Computed values

At the r²SCAN on HSE06 geometries level, the C_O–Mg_Al center in alpha-aluminum(III) oxide in R-3c (charge -1, spin 1, about C1 symmetry, nucleus: Al with 5 O at 1.87 to 2.01 Å and 1 C at 1.90 Å, 1.9 Å from the atom with the most spin) shows a quadrupole coupling eQVzz/h of ²⁷Al of -13.8 MHz and a net spin on the atom (in its Voronoi cell) of 0.007 electrons. At the PBEsol on HSE06 geometries level, the Ru_Al defect in wurtzite aluminium nitride in P63mc (charge 0, spin 1/2, about C1 symmetry, nucleus: Al with 4 N at 1.88 to 1.89 Å, 3.15 Å from the atom with the most spin) shows a quadrupole coupling eQVzz/h of ²⁷Al of -1.75 MHz and a net spin on the atom (in its Voronoi cell) of 0.009 electrons.